Calculated properties

| Formula | Space group | System | Theory | Work function φ [eV] |
|---|---|---|---|---|
| Ga2Ni4SrY2(110) slab | C2/m | 7.6-Å-thick slab | DFT (PBEsol) | 3.43 |